* Ag3TaSe4 (space group P-43m, cubic): PET-OMat-S (machine-learned potential) arithmetic mean of the Voigt and Reuss shear moduli 12.31 GPa, isotropic Young's modulus in the Voigt–Reuss–Hill (VRH) scheme 30.51 GPa, elastic stiffness coefficient c11 41.54 GPa, elastic stiffness coefficient c12 8.56 GPa, elastic stiffness coefficient c44 10.10 GPa, ω_max(Γ) of the simulation cell 242.3 cm^-1
* LuCoMnSi2 (space group I-4m2, tetragonal): DFT (PBE) atomic volume 15 Å³/atom
* HfWTe8 (space group P422, tetragonal): RPBE atomic volume 33 Å³/atom
* WMo2VS8 (space group Cm, monoclinic), neutral W-on-Mo antisite defect (W_{Mo}) (site 1 of 2), relative to the pure elements, supercell of 24 atoms: optB88-vdW (remark: doubtful: it includes the strain energy of another functional's geometry) defect formation energy 0.2 eV
* CoNi2, (0001) slab, around 12 Å thick, {111} surface in the parent cubic setting, substitutional Ru on the outermost Ni sites: DFT-LDA magnetization M 0.5 μ_B/atom
* SnSiO4 (space group C2): SevenNet-0 (machine-learned potential) arithmetic mean of the Voigt and Reuss shear moduli 18.52 GPa, isotropic Young's modulus in the Voigt–Reuss–Hill (VRH) scheme 46.34 GPa, ω_max(Γ) of the simulation cell 1011 cm^-1, Poisson's ratio ν_H in the Hill approximation 0.251, v_L (polycrystal) 4.301 km/s, transverse sound velocity v_t of the polycrystalline aggregate 2.479 km/s
* chalcopyrite-type LiPN2 (110), thickness t = 9.7 Å: HSE06@PBE computed smallest direct gap 4.579 eV
* IrCo2Al (010) (space group Immm, orthorhombic), thickness t = 8.2 Å: DFT (PBE) (remark: doubtful: it includes the strain energy of another functional's geometry) surface energy per unit area 1.8 J/m^2
* SnGe (space group F-43m), (110) surface, 8.6 Å film, hydrogen-capped: DFT (PBEsol) electron affinity χ 3.8 eV
* HfTiC (space group Cmmm, orthorhombic), Zr incorporated on the Ti sublattice (Zr_{Ti}), on 1 of 8 sublattice sites: PET-OMat-S (machine-learned potential) substitutional energy 0.3 eV
* PtNi2 (100) (space group Immm, orthorhombic), thickness t = 4.0 Å: vdW-DF-C09 electronic density of states near the Fermi level (within about 0.2 eV) 1.930 states/eV per atom, degree of spin polarisation around E_F -75.02 %, maximum spin magnetic moment on a single atom 0.865 μ_B
* NbWS4 (space group P-6m2), neutral Nb-on-W antisite, 24-atom cell: r²SCAN+D3(BJ) (remark: doubtful) electronic density of states near the Fermi level (within about 0.4 eV) 0.458 states/eV per atom
* Fe2CoNi (110) (space group P4/mmm, tetragonal), thickness t = 4.1 Å: MACE-MPA-0 (machine-learned potential) surface energy per unit area 1.9 J/m^2
* InGa3Te4 (space group P3m1), Cl substituting for Te (site 4 of 4), under +2% of biaxial strain in the (0001) plane, 6.25% Cl: r²SCAN+D3(BJ) (remark: doubtful) net spin magnetic moment per cell 0.111 μ_B, maximum spin magnetic moment on a single atom 0.011 μ_B
* PbMgSeTe (space group R3m), Bi substituting for Pb, 1 in 7: r2SCAN meta-GGA cell parameter a 4.237 angstrom, unit-cell parameter c 21.44 angstrom, ⟨d_NN⟩ (dopant site, 6-fold coordination) 3.140 angstrom, atomic volume change ΔΩ/Ω_0 0.099 %
* VS2 (100) (space group P4_2/mnm, tetragonal), thickness t = 14.2 Å: DFT (PBEsol) mean nearest-neighbour (NN) spacing 2.242 angstrom, slab thickness d between the centres of the outermost atoms 13.89 angstrom, shortest interatomic contact 2.178 angstrom
* ordered Zr0.5Ti0.5Si (100) (space group Pmn2_1, orthorhombic), thickness t = 5.5 Å: DFT (PBEsol) electron work function 3.9 eV
* antiperovskite Ca3PbO (space group Pm-3m): DFT (PBEsol) formation energy per atom -1.6 eV/atom
* Mg2ZnO3 (space group C2/m): DFT (PBE) cell parameter a 13.18 angstrom, cell length b 3.031 angstrom, unit-cell parameter c 6.048 angstrom, D_calc 4.579 g/cm³, mean nearest-neighbour (NN) spacing 2.125 angstrom, β (conventional cell) 103.3 degrees
* B2 CoAl: DFT (PBEsol) electronic density of states near the Fermi level (within about 0.4 eV) 0.452 states/eV per atom
* ordered Sc0.25Al0.75N (space group Pm-3m, cubic), neutral Al vacancy defect (Vac_{Al}), supercell size: 32 atoms: DFT (PBEsol) (remark: doubtful) net spin magnetic moment per cell 0.166 μ_B, maximum spin magnetic moment on a single atom 0.025 μ_B
* Co2PtPd (110) (space group Pmmm, orthorhombic), thickness t = 6.5 Å: DFT (PBE) magnetization M 1.2 μ_B/atom
* ordered Ge0.5Si0.5O2 (space group Cmmm, orthorhombic), neutral Ge vacancy defect (Vac_{Ge}), relative to the pure elements, supercell of 24 atoms: DFT (PBEsol) (remark: doubtful: it includes the strain energy of another functional's geometry) defect formation energy 10.2 eV
* ordered Ca3AsCl1.5Br1.5 (space group P-4m2, tetragonal), Te incorporated on the Cl sublattice (Te_{Cl}) (site 2 of 2), on 1 of 6 sublattice sites: DFT (PBEsol) (remark: doubtful) net spin magnetic moment per cell 0.408 μ_B, maximum spin magnetic moment on a single atom 0.077 μ_B
* CdBe3S3Se (space group P3m1, trigonal), Sb incorporated on the S sublattice (Sb_{S}) (site 1 of 3), on 1 of 12 sublattice sites: DFT (PBE) computed max. energy gap near E_F 0.469 eV, computed HOMO-LUMO gap 0.000 eV
* m-Li2ZrO3, Pb incorporated on the Li sublattice (Pb_{Li}) (site 2 of 2), on 1 of 12 sublattice sites: PET-OMat-S (machine-learned potential) substitutional energy 5.2 eV
* CoNi2Si6 (001) (space group Immm, orthorhombic), thickness t = 11.4 Å: DFT (PBEsol) electron work function 4.9 eV
* ordered In0.4Ga0.4Al0.2As (space group Cm, monoclinic), Cd incorporated on the In sublattice (Cd_{In}) (site 1 of 2), on 1 of 6 sublattice sites: PET-MAD-S 1.6 (machine-learned potential) substitutional energy 0.8 eV
* PbSn4Se5 (100) (space group I4/mmm, tetragonal), thickness t = 4.2 Å: DFT-LDA surface energy per unit area 0.3 J/m^2
* SnSi5 (11-20) (space group P3m1, trigonal), d_slab = 4.0 Å, hydrogen termination: PET-MAD-S 1.6 (machine-learned potential) E_surf with the bulk solid and H2 molecules as reference states 0.216 J/m^2
* GeBi2S2Te2 (space group R3m), sheet, 1 layer: DFT-LDA energy of cleavage 0.3 J/m^2
* CrTaTe4 (space group Pmn2_1, orthorhombic), two-dimensional (2D) nanosheet, 2L: rev-vdW-DF2 mean nearest-neighbour (NN) spacing 2.711 angstrom, out-of-plane distance between the outermost atoms 10.43 angstrom, mean interlayer d-spacing 6.742 angstrom